HfSrTeO6 (No. 149) was studied in r²SCAN, where its m_e* equals 0.54 m_e.
Within r²SCAN, K3VTe4 (I-43m) is found to have a m_e* of 0.89 m_e.
orthorhombic ZrSrO3 (No. 62) (biaxial ε_∥ = +2%, (100) plane) was studied in GGA-PBEsol, where its m_e* equals 0.65 m_e.
Within DFT-LDA, C28H12F4N4O2S2 (No. 2) (P = 2 GPa) (remark: doubtful: the gap is so narrow that the bands may be inverted) is found to have a m_e* of 1.50 m_e.
Within DFT-LDA, AlAsO4 (No. 20) is found to have a m_e* of 0.51 m_e.
C4H6N4O3Se2 (No. 2) was studied in r2SCAN+D3(BJ), where its m_e* equals 2.76 m_e.
Within SCAN, Ba2SrPbTe4 (P2/m) (remark: doubtful) is found to have a m_e* of 0.41 m_e.
Within r²SCAN, Be7CdS5Se3 (No. 156) (remark: doubtful) is found to have a m_e* of 0.54 m_e.